First-principles data

At the PET-OMAD-S+D3(BJ) (machine-learned potential) level, C6H9N3S2 (P21) (+3% biaxial strain in the (001) plane) shows a V/N of 11.5 Å^3/atom.